First-principles data

At the r2SCAN meta-GGA level, Y2In2AlN5 in R-3m, rhombohedral (remark: doubtful) shows a conduction-band effective mass of 0.42 m_e.